- amorphous HfO₂ surface bearing 6.7 OH groups per nm², (cyclopentadienyl)tris(dimethylamido)hafnium adsorbed on a full inhibitor layer of (dimethylamino)trimethylsilane (bound by SiMe3(NMe2) + H* → SiC3H9* + C2H7N; 2.5 per nm²), less one molecule per cell,, at a gas pressure of 10 Pa, in a 1.19 nm² simulation cell: transition-state theory on HSE06-D3(BJ)//r2SCAN+rVV10 (remark: not checked against measurements; one patch of a glass that a learned potential made; with estimated vibrations) log10 of the equilibrium fractional coverage by the intact molecule, ignoring reactions (250 °C) -3.4
- one Sr atom on free-standing monolayer 1H-TaS2 with one S vacancy in the upper face: RPBE on rev-vdW-DF2 geometries (remark: not checked against measurements) barrier to pass through the sheet from where it lands (from above) 5.47 eV, barrier to pass through the sheet from where it lands (from below) 5.46 eV